First-principles data

Q: What does DFT-PBEsol give for PdAu3Tl2Sb2 (Pm)?
A: The volumetric mass density is 12.48 g/cm^3 and the electronic DOS g(EF) is 0.37 per eV per atom.